DFT results

Formula, Theory, Valence offset (film less substrate) [eV], Conduction offset (film less substrate) [eV]
tetragonal SnO (001)/anosovite-type Ta3N5 (110) stack, r²SCAN+rVV10 with HSE06 band edges, 1.73, -0.268
α-CaF2 (111)/C-type Lu2Si2O7 (110) stack, r²SCAN+rVV10 with HSE06 band edges, -2.19, 0.578